DFT results

[DFT (r2SCAN)] Ag2F3 in R-3c, #167 (remark: doubtful: it includes the strain energy of another functional's geometry): heat of formation = -1.2 eV atom⁻¹
[DFT (PBEsol)] Sn3Si2C3 in P3m1, #156: heat of formation = 0.7 eV atom⁻¹
[PET-MAD-S 1.6 (machine-learned potential)] In3Al3P3Sb2As in Aem2: heat of formation = -0.4 eV atom⁻¹
[PET-MAD-S 1.6 (machine-learned potential)] BaPtPb in P-6m2, #187: heat of formation = -0.7 eV atom⁻¹
[MACE-MPA-0 (machine-learned potential)] NbCrCSi in P4/mmm, #123: heat of formation = 0.1 eV atom⁻¹
[DFT (LDA)] In2GeS in R3m, #160: heat of formation = -0.2 eV atom⁻¹
[rVV10] In2B4N5P in P3m1, #156 (remark: doubtful: it includes the strain energy of another functional's geometry): heat of formation = 0.4 eV atom⁻¹
[DFT (PBEsol)] RhCoAl2 in P4/mmm, #123: heat of formation = -0.8 eV atom⁻¹
[vdW-DF-cx] MgZnSeTe in R3m: heat of formation = -0.8 eV atom⁻¹
[SevenNet-0 (machine-learned potential)] LiMg14Ti in Amm2, #38: heat of formation = 0.1 eV atom⁻¹
[PW91] Zr2Si3C3Sn2 in P3m1, #156 (remark: doubtful: it includes the strain energy of another functional's geometry): heat of formation = 0.3 eV atom⁻¹
[DFT (LDA)] β-GaSe in P63/mmc, started as P63/mmc: heat of formation = -0.6 eV atom⁻¹; vs experimental value: GaSe (phase not stated): formation enthalpy = -146.4 kJ/mol (298 K)